Calculated properties

formula	space group	system	method	remark	result
Rb₄GaI₅	I4, no. 79	(110) facet, 15.9 Å slab	DFT (PBEsol)	-	EA 1.43 eV
ordered Mg₀.₇₅Hg₀.₂₅Se	P-43m, no. 215	-	PBE0	-	volume per atom 27.0 Å³ per atom
MgTi₂Ga₂	P4/mbm, no. 127	(100) facet, 10.4 Å slab	r2SCAN meta-GGA	-	surface energy γ 1.92 J/m2
ordered HgSe₀.₅S₀.₅	P2₁/m, no. 11	-	mBJ	-	CBM effective mass 0.59 m₀
CuInS₂	R3m, no. 160	(11-20) facet, 3.9 Å slab	r2SCAN meta-GGA	-	surface energy γ 0.34 J/m2
Ti₂Al	P-62m, no. 189	(10-10) facet, 4.3 Å slab	DFT (PBEsol)	-	near-Fermi-level density of states (DOS, window half-width ≈ 0.2 eV) 1.012 states/eV per atom
Rh₂AgSn₄	R-3m, no. 166	-	r2SCAN+rVV10	-	near-Fermi-level density of states (DOS, window half-width ≈ 0.4 eV) 0.393 states/eV per atom
Zn₄SeTeS₂	Cm, no. 8	-	Stillinger-Weber (force field)	-	shear modulus (VRH average) 35.41 GPa; Young's modulus E in the Hill approximation 93.37 GPa; maximum zone-centre vibrational frequency of the computational cell 431.5 cm^-1; ΔE_mix vs. Cm Zn₄SeTe₃ and Cm Zn₄SeS₃ 32.54 meV per atom; Poisson's ratio (Voigt–Reuss–Hill average) 0.318; isotropic aggregate VP 5.249 km/s
MoSi2O6	C2/c	(001) surface, 9.7 Å film	vdW-DF-cx	-	calculated electronic band gap 0.50 eV
CaAg₃Ga₃	P2₁/m, no. 11	(010) facet, 8.7 Å slab	PET-OMAD-S (machine-learned potential)	-	surface energy γ 0.79 J/m2
CoPdNi₂	P4/mmm, no. 123	(110) facet, 3.6 Å slab	HSE06 hybrid DFT	doubtful: it includes the strain energy of another functional's geometry	surface energy γ 1.26 J/m2
Pt₂Zn₃Sn₂	P6₃/mmc, no. 194	neutral vacant Pt site (11-fold site), 42-atom simulation cell	r2SCAN+SOC	-	near-Fermi-level density of states (DOS, window half-width ≈ 0.4 eV) 0.265 states/eV per atom
Sc₃Cu	Immm, no. 71	-	PET-OMAD-S (machine-learned potential)	-	E_f -0.10 eV atom⁻¹
MgMnVP2O8F2	P-1	-	r2SCAN meta-GGA	-	cell length a 5.119 Å; unit cell dimension b 5.392 Å; lattice parameter c 7.214 Å
MgScNiCu	F-43m, no. 216	neutral Mg antisite on the Cu site, 32-atom simulation cell	DFT (PBEsol)	-	near-Fermi-level density of states (DOS, window half-width ≈ 0.4 eV) 0.664 states/eV per atom
NbAs₂	C2/m, no. 12	Al-for-As substitution (8-fold site), 1 out of 24	HSE06 hybrid DFT	doubtful: it includes the strain energy of another functional's geometry	substitution energy E_sub 1.93 eV
TlIn₄I₅	C2/m, no. 12	Hg-for-In substitution (site 2 of 2), 1 out of 12	HSE06 hybrid DFT	doubtful: it includes the strain energy of another functional's geometry	substitution energy E_sub 1.25 eV
PtAu₂	I4/mmm, no. 139	Ni-for-Pt substitution, 1 out of 9	DFT (PBEsol)	-	near-Fermi-level density of states (DOS, window half-width ≈ 0.4 eV) 0.571 states/eV per atom
NiNb2S6	C2/m	neutral S interstitial, 27-atom cell	HSE06 hybrid DFT	-	near-Fermi-level density of states (DOS, window half-width ≈ 0.4 eV) 0.148 states/eV per atom
Ti₂Rh	I4/mmm, no. 139	Lu-for-Ti substitution, 1 out of 18	HSE06 hybrid DFT	-	near-Fermi-level density of states (DOS, window half-width ≈ 0.4 eV) 0.421 states/eV per atom
Ta₂Mn₃Si	P6₃/mmc, no. 194	(10-10) facet, 12.5 Å slab	DFT (PBEsol)	-	calculated electronic band gap 0.00 eV
Au₅Zn₂	C2/c, no. 15	-	vdW-DF2	doubtful: it includes the strain energy of another functional's geometry	E_f 0.01 eV atom⁻¹
BeTl2GeTe4	I-42m	(001) surface, 6.5 Å film	HSE06 hybrid DFT	-	EA 4.20 eV
MgZr₂Au₃	P4/mmm, no. 123	-	HSE06 hybrid DFT	-	near-Fermi-level density of states (DOS, window half-width ≈ 0.2 eV) 0.587 states/eV per atom